DFT results

Crystal & Symmetry & Functional & Result \\
\hline
La3MnNi8 & R3m, #160 & r2SCAN & theoretical band-gap energy 0.00 eV \\
LiMg2Tl & Fm-3m, #225 & r2SCAN & d_NN(Li–Mg) 2.99 Å; d_NN(Mg–Tl) 2.99 Å \\